Simulation summary

According to r²SCAN, orthorhombic CoPdSbAs [Pmm2] (+2.4% biaxial strain in the (001) plane, other dimensions held) has a mean nearest-neighbour (NN) spacing of 2.530 angstrom, a shortest bond length from Pd to its first coordination sphere of 2.673 angstrom and a largest Pd–ligand distance in the first coordination shell of 2.806 angstrom.